HSE06 run on TaIrSi (P21/m), Zn_Si defect (next to 5 Ir and 4 Ta), substituted fraction x = 1/12 (remark: doubtful: it includes the strain energy of another functional's geometry) finished: ΔE_sub = 2.21 eV
PBEsol+DMFT run on 1T-vanadium disulfide, Ti_V defect, substituted fraction x = 1/9 finished: maximum long-time d-shell magnetic moment in the paramagnetic phase = 0.492 μ_B, max. instantaneous d moment = 1.850 μ_B
HSE06 run on KLiMgO2 (C2/m), V_Mg⁰ defect, cell size N_atoms = 30 finished: calculated largest energy gap near the Fermi level = 3.228 eV, calculated electronic gap between occupied and empty levels = 0.771 eV, total spin magnetic moment of the cell = 2 μ_B, largest local magnetic moment (spin contribution) = 0.692 μ_B
HISS run on In3AsSSe2 (100) (Pmn21), 8.2 Å thick film finished: IP = 6.49 eV
OFR2 run on Pd2NiAu3Sn6 (C2/m), (110) surface, 8.1 Å film finished: vacuum work function = 4.38 eV
r²SCAN run on Hf3Ta2S3Se7 (P3m1), V_Ta⁰ defect (site 2 of 2), 45-site supercell, all Δμ = 0 relative to the elemental phases (remark: doubtful: it includes the strain energy of another functional's geometry) finished: formation energy = 3.49 eV
r²SCAN run on ScIrRh6 (Fm-3m), V_Sc⁰ defect, cell size N_atoms = 32 finished: average nearest-neighbor outward relaxation at the defect site = -0.065 Å, largest displacement of a host atom = 0.065 Å
r²SCAN run on anti-CdI2-type tantalum hemicarbide, Cl_C defect, 16.7% Cl-doped finished: lattice parameter a = 3.158 Å, c-axis lattice parameter = 4.966 Å, average distance from the dopant site to its 6 nearest neighbors = 2.383 Å, volumetric strain based on volume per atom = 3.564 %